First-principles data

According to r²SCAN with spin–orbit coupling, V2SnSrO8 (P-3m1) has a valence-band spin-splitting energy of 0.00 meV, a spin-splitting parameter α of the valence band of 0.00 eV Å, a SOC-induced conduction-band spin splitting of 0.00 meV and a spin-splitting parameter α of the conduction band of 0.00 eV Å. At the r²SCAN with spin–orbit coupling level, Au4Rb3Fr (R-3m) shows a valence-band spin-splitting energy of 0.00 meV, a spin-splitting parameter α of the valence band of 0.00 eV Å, a SOC-induced conduction-band spin splitting of 0.00 meV and a spin-splitting parameter α of the conduction band of 0.00 eV Å. According to r²SCAN with spin–orbit coupling, Ca2TiO9P2 (Cc) has a valence-band spin-splitting energy of 0.00 meV and a SOC-induced conduction-band spin splitting of 0.00 meV. At the r²SCAN with spin–orbit coupling level, TiNa2F6 (P321) shows a valence-band spin-splitting energy of 13 meV and a SOC-induced conduction-band spin splitting of 0.00 meV. At the r²SCAN with spin–orbit coupling level, C19H14O3 (P-1) shows a valence-band spin-splitting energy of 0.00 meV, a spin-splitting parameter α of the valence band of 0.00 eV Å, a SOC-induced conduction-band spin splitting of 0.00 meV and a spin-splitting parameter α of the conduction band of 0.00 eV Å. At the r²SCAN with spin–orbit coupling level, BaSrSi (Pnma) shows a valence-band spin-splitting energy of 0.00 meV, a spin-splitting parameter α of the valence band of 0.00 eV Å, a SOC-induced conduction-band spin splitting of 0.00 meV and a spin-splitting parameter α of the conduction band of 0.00 eV Å. At the r²SCAN with spin–orbit coupling level, tetradymite-type Sb2Te2Se (R-3m) shows a valence-band spin-splitting energy of 0.00 meV, a spin-splitting parameter α of the valence band of 0.00 eV Å, a SOC-induced conduction-band spin splitting of 0.00 meV and a spin-splitting parameter α of the conduction band of 0.00 eV Å. According to r²SCAN with spin–orbit coupling, V2K4S7 (C2/m) has a valence-band spin-splitting energy of 0.00 meV, a spin-splitting parameter α of the valence band of 0.00 eV Å, a SOC-induced conduction-band spin splitting of 0.00 meV and a spin-splitting parameter α of the conduction band of 0.00 eV Å.